We ran r2SCAN on Zn2Mg4Ba (Cmmm) and found that its position of the reflectivity dip is 530 nm and its reflectance R(λ_dip) is 66 %.

We ran r2SCAN on 51R-SiC and found that its elastic stiffness C11 is 526 GPa, its elastic stiffness C12 is 109 GPa, its elastic stiffness C13 is 51.2 GPa, its elastic stiffness C33 is 575 GPa, its elastic stiffness C44 is 172 GPa and its elastic stiffness C14 is 3.2 GPa.

When ZnPd3 (I4/mmm) is calculated with r2SCAN, the nearest-neighbour Pd–Pd distance is 2.73 angstrom and the minimum palladium–zinc bond distance d_min is 2.73 angstrom.

When CuAlS2O8 (C2/m) is calculated with r2SCAN, the E_hull is 44 meV atom⁻¹, the cohesive energy is 4.70 eV per atom and the density is 3.13 g/cm3.

We ran r2SCAN on SnGaIr2Sr (P4/nmm) and found that its bulk resistivity times mean free path along the axis where the product is largest is 29.0 ×10⁻¹⁶ Ω m².

When AgPdMg (P6_3/mmc) is calculated with r2SCAN, the electronic DOS at the Fermi energy is 0.31 per eV per atom.

When CrBiF6 (R-3) is calculated with r2SCAN+U, the ΔH_f is -2.79 eV per atom.

We ran r2SCAN+U on MoGa2MnO6 (C2/c) and found that its elastic stiffness C44 is 70.5 GPa, its elastic stiffness C55 is 60.9 GPa, its elastic stiffness C66 is 44.3 GPa, its elastic stiffness C15 is -1.3 GPa, its elastic stiffness C25 is 10.2 GPa and its elastic stiffness C35 is -6.4 GPa.

When InBi3S6 (R3m) is calculated with r2SCAN+rVV10, the bulk elastic modulus is 36 GPa.

When Ga3Au2Pd (Pmc2_1) is calculated with r2SCAN (remark: metallic, and in good metals electrons carry most of the heat), the B/G ratio is 3.07, the v_l is 3.81 km s⁻¹, the sound velocity v_T (shear mode) is 1.81 km s⁻¹, the average speed of sound is 2.04 km s⁻¹, the Debye temperature is 237 K and the minimum phonon thermal conductivity is 0.63 W/m·K.

When IrRh3La2Si4 (P-4m2) is calculated with r2SCAN, the La 5d partial density of states at the Fermi level per eV per La atom is 0.74, the La 4f partial density of states at the Fermi level per eV per La atom is 0.088, the Rh 4d partial density of states at the Fermi level per eV per Rh atom is 0.41, the Ir 5d partial density of states at the Fermi level per eV per Ir atom is 0.32 and the Si 3p partial density of states at the Fermi level per eV per Si atom is 0.26.

When Ta2Ac3O2N5 (I4/mmm) is calculated with HSE06, the calculated E_g^dir is 1.50 eV, the calculated E_g (with SOC) is 1.26 eV and the calculated minimum direct band gap with spin-orbit coupling is 1.33 eV.

When PuCdSr2O6 (P2_1/c) is calculated with r2SCAN, the hole mass along the b-axis is 4.5 m₀ and the c-axis hole effective mass is 24 m₀.

We ran r2SCAN+rVV10 on Ga2Eu3As4 (C2/c) and found that its bulk elastic modulus is 53 GPa.

We ran r2SCAN+rVV10 on AlGaTe3 (Cc) and found that its B/G ratio is 1.58, its v_l is 3.35 km s⁻¹, its sound velocity v_T (shear mode) is 1.96 km s⁻¹, its average speed of sound is 2.17 km s⁻¹, its Debye temperature is 205 K and its minimum phonon thermal conductivity is 0.41 W/m·K.

When the 121Sb Mössbauer spectrum of Ca2AuSb (Fm-3m) is calculated with r2SCAN+rVV10, the isomer shift at Sb nuclei (InSb standard) is 0.75 mm/s and the electric quadrupole interaction parameter eQV_zz for antimony is 0.00 mm/s.